Simulation summary

hybrid DFT (HSE06) run on H4NiO2Br2 (C2/m) finished: maximum spin magnetic moment on a single atom = 1.659 Bohr magnetons